Simulation summary

Mn$_6$AlSi (P4/mmm)
functional: r2SCAN
imaginary part of the interband dielectric function at 0.5 eV: 42
imaginary part of the interband dielectric function at 0.75 eV: 40
imaginary part of the interband dielectric function at 1 eV: 37
imaginary part of the interband dielectric function at 1.25 eV: 29
imaginary part of the interband dielectric function at 1.5 eV: 23
imaginary part of the interband dielectric function at 2 eV: 21

CuNi$_2$Te$_4$ (Fd$\bar{3}$m)
functional: r2SCAN
imaginary part of the interband dielectric function at 3 eV: 7.2
imaginary part of the interband dielectric function at 5 eV: 7.8

C15 LaOs$_2$
functional: r2SCAN
imaginary part of the interband dielectric function at 3 eV: 18
imaginary part of the interband dielectric function at 5 eV: 11

La$_3$CoAl (C2/m)
functional: r2SCAN
imaginary part of the interband dielectric function at 3 eV: 14
imaginary part of the interband dielectric function at 5 eV: 5.7

CsCl-type GdAl (Pm-3m)
functional: r2SCAN
imaginary part of the interband dielectric function at 3 eV: 15
imaginary part of the interband dielectric function at 5 eV: 4.7

Ca$_2$Ni$_4$GeSi$_3$ (P$\bar{4}$m2)
functional: r2SCAN
imaginary part of the interband dielectric function at 3 eV: 7.0
imaginary part of the interband dielectric function at 5 eV: 8.8

HfTiMoPt (F-43m)
functional: r2SCAN
imaginary part of the interband dielectric function at 3 eV: 22
imaginary part of the interband dielectric function at 5 eV: 8.8

ScPd$_2$Cu$_3$ (C2/c)
functional: r2SCAN
imaginary part of the interband dielectric function at 3 eV: 14
imaginary part of the interband dielectric function at 5 eV: 7.4

Sc$_2$NiAl (Pmm2)
functional: r2SCAN
imaginary part of the interband dielectric function at 3 eV: 15
imaginary part of the interband dielectric function at 5 eV: 6.5

NbPdAuZn (P4mm)
functional: r2SCAN
imaginary part of the interband dielectric function at 3 eV: 14
imaginary part of the interband dielectric function at 5 eV: 9.6

ZrBi2 (C2/m)
functional: r²SCAN+rVV10
imaginary part of the interband dielectric function at 0.5 eV: 70
imaginary part of the interband dielectric function at 0.75 eV: 54
imaginary part of the interband dielectric function at 1 eV: 34
imaginary part of the interband dielectric function at 1.25 eV: 27
imaginary part of the interband dielectric function at 1.5 eV: 22
imaginary part of the interband dielectric function at 2 eV: 19

TbPd2Si (Pnma)
functional: r2SCAN
imaginary part of the interband dielectric function at 3 eV: 11
imaginary part of the interband dielectric function at 5 eV: 7.5

ordered W$_{0.5}$Mo$_{0.5}$C (Imm2)
functional: r2SCAN
imaginary part of the interband dielectric function at 0.5 eV: 25
imaginary part of the interband dielectric function at 0.75 eV: 20
imaginary part of the interband dielectric function at 1 eV: 18
imaginary part of the interband dielectric function at 1.25 eV: 17
imaginary part of the interband dielectric function at 1.5 eV: 23
imaginary part of the interband dielectric function at 2 eV: 19

Fe$_2$PtAu (Pmmm)
functional: r2SCAN
imaginary part of the interband dielectric function at 3 eV: 13
imaginary part of the interband dielectric function at 5 eV: 6.9

Ca$_2$RhIr$_3$Ge$_4$ (P$\bar{4}$m2)
functional: r2SCAN
imaginary part of the interband dielectric function at 0.5 eV: 60
imaginary part of the interband dielectric function at 0.75 eV: 54
imaginary part of the interband dielectric function at 1 eV: 37
imaginary part of the interband dielectric function at 1.25 eV: 30
imaginary part of the interband dielectric function at 1.5 eV: 30
imaginary part of the interband dielectric function at 2 eV: 15

CaMg2Ag (P4/nmm)
functional: r2SCAN
imaginary part of the interband dielectric function at 3 eV: 2.4
imaginary part of the interband dielectric function at 5 eV: 2.3

CeTcIrSi$_2$ (I$\bar{4}$m2)
functional: r2SCAN
imaginary part of the interband dielectric function at 0.5 eV: 58
imaginary part of the interband dielectric function at 0.75 eV: 41
imaginary part of the interband dielectric function at 1 eV: 42
imaginary part of the interband dielectric function at 1.25 eV: 23
imaginary part of the interband dielectric function at 1.5 eV: 20
imaginary part of the interband dielectric function at 2 eV: 16

La6RhIr2Pt (R3)
functional: r2SCAN
imaginary part of the interband dielectric function at 3 eV: 14
imaginary part of the interband dielectric function at 5 eV: 8.3

LaNi2Cu (R-3m)
functional: r2SCAN
imaginary part of the interband dielectric function at 0.5 eV: 58
imaginary part of the interband dielectric function at 0.75 eV: 39
imaginary part of the interband dielectric function at 1 eV: 36
imaginary part of the interband dielectric function at 1.25 eV: 41
imaginary part of the interband dielectric function at 1.5 eV: 35
imaginary part of the interband dielectric function at 2 eV: 21

CuNiF2 (R-3m)
functional: r²SCAN+U+rVV10
imaginary part of the interband dielectric function at 3 eV: 1.7
imaginary part of the interband dielectric function at 5 eV: 1.1

BaRh$_2$Ga$_2$ (I4/mmm)
functional: r2SCAN
imaginary part of the interband dielectric function at 0.5 eV: 44
imaginary part of the interband dielectric function at 0.75 eV: 42
imaginary part of the interband dielectric function at 1 eV: 35
imaginary part of the interband dielectric function at 1.25 eV: 28
imaginary part of the interband dielectric function at 1.5 eV: 23
imaginary part of the interband dielectric function at 2 eV: 18

BaCu$_2$Al$_3$ (P6/mmm)
functional: r2SCAN
imaginary part of the interband dielectric function at 0.5 eV: 23
imaginary part of the interband dielectric function at 0.75 eV: 24
imaginary part of the interband dielectric function at 1 eV: 31
imaginary part of the interband dielectric function at 1.25 eV: 43
imaginary part of the interband dielectric function at 1.5 eV: 34
imaginary part of the interband dielectric function at 2 eV: 24

Sn4Sb2P (R-3m)
functional: r²SCAN+rVV10
imaginary part of the interband dielectric function at 0.5 eV: 40
imaginary part of the interband dielectric function at 0.75 eV: 41
imaginary part of the interband dielectric function at 1 eV: 70
imaginary part of the interband dielectric function at 1.25 eV: 104
imaginary part of the interband dielectric function at 1.5 eV: 79
imaginary part of the interband dielectric function at 2 eV: 37

ZrNiRuGa (F-43m)
functional: r2SCAN
imaginary part of the interband dielectric function at 3 eV: 16
imaginary part of the interband dielectric function at 5 eV: 12